compound	system	theory	remark	singlet–triplet gap (ES − ET) [kJ mol⁻¹]
gaseous RuH2Cl2	-	PW6B95-D3(BJ)//ωB97X-D3(BJ)	the singlet is spin-contaminated, so the true gap may be twice this	31.1
gaseous Re(CH3O)Cl4	-	PW6B95-D3(BJ)//ωB97X-D3(BJ)	the singlet is spin-contaminated, so the true gap may be twice this; strong spin-orbit coupling is left out	27.3
gaseous Ir(SiClF2)Cl2	-	PW6B95-D3(BJ)//ωB97X-D3(BJ)	the singlet is spin-contaminated, so the true gap may be twice this; strong spin-orbit coupling is left out	15.3
gaseous Ni(CH3S)Cp	-	PBE0-D3(BJ)//ωB97X-D3(BJ)	the singlet is spin-contaminated, so the true gap may be twice this	36.9
gaseous Ni(HCOO)(acac)	acac: acetylacetonate	PW6B95-D3(BJ)//ωB97X-D3(BJ)	the singlet is spin-contaminated, so the true gap may be twice this; a ground state's spin is unsure	-1.0
gaseous Mo(CH2CHCHCH2)2	-	r²SCAN-D4//ωB97X-D3(BJ)	-	23.2
gaseous Ir(HCOO)Cl2	-	r²SCAN-D4//ωB97X-D3(BJ)	the singlet is spin-contaminated, so the true gap may be twice this; strong spin-orbit coupling is left out	32.2
gaseous Ni(tmeda)(C2H5)Cl	tmeda: tetramethylethylenediamine	PW6B95-D3(BJ)//ωB97X-D3(BJ)	a ground state's spin is unsure	-2.2